Computed values

hydrogen-terminated silicon (111) with one Si-H bond per top-layer atom, etch step (*Si)3SiBr + HF(g) → (*Si)2SiBrF + *SiH (HF breaking the Si-Si back bond), cell area 1.15 nm² / transition-state theory on rev-vdW-DF2//r2SCAN+rVV10 (remark: r2SCAN+rVV10 missed its lab check on barriers; other bonds change too) / log₁₀[r(1 Torr, 25 °C)/s⁻¹] for reaction from the gas phase (r per free site): -24.8 / log₁₀[r(1 Torr, 250 °C)/s⁻¹] for reaction from the gas phase (r per free site): -13.0 / log₁₀[r(1 Torr, 600 °C)/s⁻¹] for reaction from the gas phase (r per free site): -6.6 / log₁₀ of the surface reaction rate constant k (s⁻¹) from the adsorbed state at 25 °C: -18.9 / log₁₀ of the surface reaction rate constant k (s⁻¹) from the adsorbed state at 250 °C: -5.9
α-cristobalite SiO₂(101) surface with 4.9 single silanols/nm², etch step (*O)3SiF + CF2(g) → (*O)2SiF-CF2-*O (CF2 inserting into the Si-O back bond), cell area 1.63 nm² / transition-state theory on HSE06-D3(BJ)//r2SCAN+rVV10 with a ωB97M-V cluster correction (remark: r2SCAN+rVV10 missed its lab check on barriers) / log₁₀[r(1 Torr, 25 °C)/s⁻¹] for reaction from the gas phase (r per free site): -10.8 / log₁₀[r(1 Torr, 250 °C)/s⁻¹] for reaction from the gas phase (r per free site): -5.8 / log₁₀[r(1 Torr, 600 °C)/s⁻¹] for reaction from the gas phase (r per free site): -2.9 / log₁₀ of the surface reaction rate constant k (s⁻¹) from the adsorbed state at 25 °C: -5.9 / log₁₀ of the surface reaction rate constant k (s⁻¹) from the adsorbed state at 250 °C: 1.4 / log₁₀ of the surface reaction rate constant k (s⁻¹) from the adsorbed state at 600 °C: 5.3